{"compound": "Ca₂HfO₄", "space_group": "Pbam, orthorhombic", "system": "Pm-on-Ca substitution (Pm_Ca)", "method": "r2SCAN with HSE06 band edges", "remark": "further charges may be stable", "unpaired electrons outside 4f shells (charge +1)": 0.00, "unpaired electrons outside 4f shells (charge 0)": 1}
{"compound": "Sr₂SmSbO₆", "space_group": "P2₁/c, monoclinic", "system": "Sr antisite on the Sm site (Sr_Sm)", "method": "r2SCAN with HSE06 band edges", "unpaired electrons outside 4f shells (charge +1)": 0.00, "unpaired electrons outside 4f shells (charge 0)": 1, "unpaired electrons outside 4f shells (charge -1)": 0.00}
{"compound": "BaGeSi₃O₉", "space_group": "P6̄c2, hexagonal", "system": "Pr-on-Ba substitution (Pr_Ba)", "method": "r2SCAN with HSE06 band edges", "unpaired electrons outside 4f shells (charge +1)": 0.00, "unpaired electrons outside 4f shells (charge 0)": 1, "unpaired electrons outside 4f shells (charge -1)": 0.00}
{"compound": "Cs3Tb2DyS6", "space_group": "C2/m", "system": "Dy on Tb's site", "method": "r2SCAN+rVV10 with HSE06 band edges", "unpaired electrons outside 4f shells (charge +1)": 1, "unpaired electrons outside 4f shells (charge 0)": 0.00}
{"compound": "MgCuP", "space_group": "Pnma, orthorhombic", "system": "Pm-on-Cu substitution (Pm_Cu)", "method": "r2SCAN with HSE06 band edges", "remark": "further charges may be stable", "unpaired electrons outside 4f shells (charge +2)": 0.00, "unpaired electrons outside 4f shells (charge +1)": 1, "unpaired electrons outside 4f shells (charge 0)": 0.00}
{"compound": "Sr2InTaO6", "space_group": "P21/c", "system": "Pr on Sr's site", "method": "r2SCAN with HSE06 band edges", "unpaired electrons outside 4f shells (charge +1)": 0.00, "unpaired electrons outside 4f shells (charge 0)": 1, "unpaired electrons outside 4f shells (charge -1)": 0.00}
{"compound": "Li₃HoSb₂", "space_group": "P3̄m1, trigonal", "system": "Eu-on-Ho substitution (Eu_Ho)", "method": "r2SCAN with HSE06 band edges", "remark": "further charges may be stable; Its formation energy is below zero at every Fermi level, so either the crystal takes up this defect in bulk, or a competing phase that would limit it isn't listed", "unpaired electrons outside 4f shells (charge -1)": 7}
{"compound": "chalcopyrite zinc silicon phosphide", "system": "Tm-on-Zn substitution (Tm_Zn)", "method": "r2SCAN with HSE06 band edges", "unpaired electrons outside 4f shells (charge +1)": 0.00, "unpaired electrons outside 4f shells (charge 0)": 1}